SrAl (space group #63), neutral Oᵢ defect, 32-atom cell | rMS-RPBEl | average DOS within approximately ±0.4 eV of the Fermi level 0.638 states/eV per atom
Mn₃Co₄Ni₅ (space group #38), neutral Mn_Co defect (next to 2 Co, 4 Mn and 6 Ni), 24-atom cell | r²SCAN | average DOS within approximately ±0.4 eV of the Fermi level 0.651 states/eV per atom | spin polarization ratio near the Fermi energy -42.63 % | net spin magnetisation per cell 44.5 Bohr magnetons | highest spin moment of any atom 3.632 Bohr magnetons
V₂Pd₃(110) surface (space group #139), 5.7 Å film | HISS | work function φ 4.34 eV
IrNiSi(001) surface (space group #129), 11.9 Å film | r²SCAN+rVV10 (remark: doubtful: it includes the strain energy of another functional's geometry) | surface energy σ 2.67 J/m²
Y₆Cu₆InGe₂ (space group #12) | r²SCAN | average DOS within approximately ±0.4 eV of the Fermi level 0.577 states/eV per atom | enthalpy of mixing ΔH_mix from the Cmmm end members Y₂Cu₂Ge and Y₂Cu₂In 2.166 meV per atom
IrSi (iridium monosilicide) (space group #14), (010) surface, 6.8 Å film | BEEF-vdW (remark: doubtful: it includes the strain energy of another functional's geometry) | surface energy σ 1.99 J/m²
HfSbS₄ (space group #12) | r²SCAN+D3(BJ) | calculated E_gap 0.00 eV
fcc iridium (space group #225) | r²SCAN | average DOS within approximately ±0.4 eV of the Fermi level 0.875 states/eV per atom